Calculated properties

1. tetragonal Rh-Ir-Cu compound RhIrCu (P4/nmm, tetragonal): r2SCAN average interband ε₂ between 800 and 2500 nm 79
2. rhombohedral Sr₆ScCrB₆O₁₈ (R-3, rhombohedral): r²SCAN+U saturation magnetic polarisation Js 0.092 T
3. orthorhombic CaRh₂B₂ (calcium rhodium boride) (Fddd, orthorhombic): r2SCAN interband imaginary permittivity ε″ at 0.5 eV 29, interband imaginary permittivity ε″ at 0.75 eV 28, interband imaginary permittivity ε″ at 1 eV 25, interband imaginary permittivity ε″ at 1.25 eV 25, interband imaginary permittivity ε″ at 1.5 eV 16, interband imaginary permittivity ε″ at 2 eV 19
4. SrCa4Pd (Immm): r2SCAN EFG tensor eigenvalue Vzz for Sr 2.26 ×10²¹ V/m², EFG asymmetry parameter η at the Sr site 0.55, Sr quadrupolar coupling constant CQ (absolute value) 16.7 MHz, highest-frequency Sr NQR line 2.71 MHz, EFG tensor eigenvalue Vzz for Pd 8.02 ×10²¹ V/m², EFG asymmetry parameter η at the Pd site 0.53
5. monoclinic AcRbSiTe₄ (P2₁/m, monoclinic): r²SCAN+rVV10 volume 37.8 Å³/atom
6. orthorhombic Mn₂O₅P (Pnma, orthorhombic): r²SCAN+U shifted to the HSE06 gap long-wavelength index of refraction 1.94, high-frequency dielectric constant ε∞ 3.78, n(589 nm) 2.17, long-wavelength birefringence 0.137, refractive-index anisotropy at 589 nm 0.133, photon energy at which the direct absorption coefficient reaches 1 μm⁻¹ 2.17 eV
7. monoclinic KFeCrS₃ (potassium iron chromium sulfide) (P2₁/m, monoclinic): r2SCAN Bader partial charge averaged over K sites 0.83 e, Bader partial charge averaged over Fe sites 0.89 e, Bader partial charge averaged over Cr sites 1.39 e, Bader partial charge averaged over S sites -1.04 e
8. rhombohedral La₇BBr₁₂ (R-3, rhombohedral): r²SCAN+rVV10 volume 33.7 Å³/atom
9. tetragonal La-Mg-Cu compound La₂MgCu₂ (P4/mbm, tetragonal): r2SCAN plasma frequency 3.27 eV, rms Fermi velocity ⟨v_F²⟩^(1/2) 3.31 ×10⁵ m/s, ρ0 × λ 16.5 ×10⁻¹⁶ Ω m², minimum plasma frequency 3.26 eV, maximum plasma frequency 3.28 eV, ρλ product along the best axis 15.8 ×10⁻¹⁶ Ω m²
10. tetragonal Tl₅Te₃ (thallium telluride) (I4/mcm, tetragonal): r²SCAN+rVV10 bare conduction-electron plasma energy Ep 2.46 eV, minimum principal-axis bare plasma energy ħω_p,min 1.92 eV, energy of the lowest-lying plasmon 11.67 eV, solar absorptivity of the opaque material 54 %, luminous transmittance of a 10 nm thick film 17 %, spectral width of the indefinite-permittivity range 0.00 eV
11. orthorhombic Ba₂Sn₃Sb (barium tin antimonide) (Fmmm, orthorhombic): r2SCAN average interband ε₂ between 800 and 2500 nm 26
12. La2IrPd3Sb4 (P-4m2): r2SCAN interband imaginary permittivity ε″ at 0.5 eV 61, interband imaginary permittivity ε″ at 0.75 eV 48, interband imaginary permittivity ε″ at 1 eV 28, interband imaginary permittivity ε″ at 1.25 eV 20, interband imaginary permittivity ε″ at 1.5 eV 15, interband imaginary permittivity ε″ at 2 eV 16
13. orthorhombic Ni₃RhSi₂ (nickel rhodium silicide) (Pmc2₁, orthorhombic): r2SCAN (remark: metallic, and in good metals electrons carry most of the heat) Pugh's ductility index (B/G) 2.86, P-wave velocity VP 6.39 km s⁻¹, shear wave velocity 3.12 km s⁻¹, average speed of sound 3.51 km s⁻¹, Debye temp. 463 K, minimum lattice thermal conductivity 1.4 W/(m K)
14. K2LaAcO4 (P2/m): r2SCAN Ac 6d orbital occupancy per atom 1.1, barycentre of the filled part of the Ac 6d band referenced to the valence band edge Ev -1.49 eV, Ac 5f orbital occupancy per atom 0.5, barycentre of the filled part of the Ac 5f band referenced to the valence band edge Ev -0.95 eV, O 2p orbital occupancy per atom 4.9, barycentre of the filled part of the O 2p band referenced to the valence band edge Ev -1.05 eV
15. Sc6IrGa5 (Cmmm): r2SCAN mean atoms-in-molecules (AIM) basin volume for Sc 11.6 Å3, mean atoms-in-molecules (AIM) basin volume for Ir 29.5 Å3, mean atoms-in-molecules (AIM) basin volume for Ga 24.0 Å3
16. tetragonal Ni-Pt-Zn compound Ni₂PtZn (P4/mmm, tetragonal): r2SCAN DOS(EF) (with SOC) 0.67 per eV per atom, cohesion energy calculated with SO coupling 4.19 eV per atom
17. RbAg2HfBr8 (P-1): r²SCAN+rVV10 EFG tensor eigenvalue Vzz for Rb -2.87 ×10²¹ V/m², EFG asymmetry parameter η at the Rb site 0.43, Rb quadrupolar coupling constant CQ (absolute value) 9.25 MHz, highest-frequency Rb NQR line 4.77 MHz, EFG tensor eigenvalue Vzz for Ag -5.41 ×10²¹ V/m², EFG asymmetry parameter η at the Ag site 0.60
18. tetragonal La-Ir-Pd-Sn compound LaIrPdSn₂ (P4/nmm, tetragonal): r2SCAN Pd quadrupolar coupling constant CQ (absolute value) 68.3 MHz, highest-frequency Pd NQR line 20.5 MHz
19. Ti6AlBi2 (P-62m): r2SCAN Ti 3d orbital occupancy per atom 3.0, normalized first moment of the occupied Ti 3d projected density of states about EF -1.32 eV, Al 3p orbital occupancy per atom 2.6, normalized first moment of the occupied Al 3p projected density of states about EF -2.21 eV, Bi 6s orbital occupancy per atom 1.6, normalized first moment of the occupied Bi 6s projected density of states about EF -11.91 eV
20. orthorhombic Ac₂MnCrO₆ (actinium manganese chromium oxide) (Cmmm, orthorhombic): r²SCAN+U EFG tensor eigenvalue Vzz for Mn -4.52 ×10²¹ V/m², EFG asymmetry parameter η at the Mn site 0.69, Mn quadrupolar coupling constant CQ (absolute value) 36.1 MHz, highest-frequency Mn NQR line 10.0 MHz, EFG tensor eigenvalue Vzz for Cr -2.25 ×10²¹ V/m², EFG asymmetry parameter η at the Cr site 0.76
21. monoclinic K₂Se₂O₇ (C2/c, monoclinic): r²SCAN + SOC energy separation of the spin-split valence bands 0.00 meV, valence-band spin-splitting coefficient α 0.00 eV Å, magnitude of the conduction-band spin splitting 0.00 meV, coefficient α of the linear-in-k spin splitting in the conduction band 0.00 eV Å
22. Ca3InGa2 (P4/mmm): r2SCAN formation energy -0.51 eV per atom
23. Co7Ga (Fm-3m): r2SCAN small-sphere absorption in water over the 400–700 nm range 16 μm²/μm³, small-sphere absorption in water over the 700–1350 nm range 3.7 μm²/μm³
24. YTaN2 (Pnma): r2SCAN (remark: metallic, and in good metals electrons carry most of the heat) Wiedemann–Franz estimate of κe at room temperature 11 W/(m K), Pugh's ductility index (B/G) 1.49, P-wave velocity VP 6.66 km s⁻¹, shear wave velocity 3.96 km s⁻¹, average speed of sound 4.39 km s⁻¹, Debye temp. 562 K, minimum lattice thermal conductivity 1.5 W/(m K)
25. monoclinic Ba-Pt-Bi compound Ba₃Pt₂Bi₄ (C2/m, monoclinic): r²SCAN+rVV10 spectral reflectance R(λ) at 450 nm 44 %, spectral reflectance R(λ) at 550 nm 45 %, spectral reflectance R(λ) at 633 nm 46 %, spectral reflectance R(λ) at 650 nm 46 %
26. tetragonal bismuth cobaltate (P4mm, tetragonal): r²SCAN+U computed slope of the minimum direct gap vs. ln(V/V0) 1.24 eV, logarithmic volume derivative of the magnetic moment 0.20, K 82.6 GPa
27. orthorhombic Ca-In compound Ca₂In₃ (Fdd2, orthorhombic): r2SCAN DOS(EF) 0.39 per eV per atom
28. tetragonal KRh₂P₂ (potassium rhodium phosphide) (I4/mmm, tetragonal): r2SCAN plasma frequency 3.52 eV, rms Fermi velocity ⟨v_F²⟩^(1/2) 5.97 ×10⁵ m/s, ρ0 × λ 24.2 ×10⁻¹⁶ Ω m², minimum plasma frequency 0.98 eV, maximum plasma frequency 4.26 eV, ρλ product along the best axis 16.5 ×10⁻¹⁶ Ω m²
29. orthorhombic Zr-Pd-Al compound ZrPdAl (Pnma, orthorhombic): r2SCAN closest Pd–Al contact distance 2.50 angstrom, closest Zr–Al contact distance 2.90 angstrom
30. rhombohedral CaThCl₆ (calcium thorium chloride) (R-3, rhombohedral): r²SCAN+rVV10 shifted to the HSE06 gap long-wavelength index of refraction 1.74, high-frequency dielectric constant ε∞ 3.02, n(589 nm) 1.76, long-wavelength birefringence 0.001, refractive-index anisotropy at 589 nm 0.001, Abbe number 43
31. C12H8Br2CoN4 (P-1): HSE06 computed band gap 2.82 eV
32. tetragonal AlNbVO₆ (aluminum niobium vanadium oxide) (P4₂nm, tetragonal): r²SCAN+U shifted to the HSE06 gap refractive index perpendicular to the c axis at 589 nm 2.35, index of refraction along c at a wavelength of 589 nm 2.41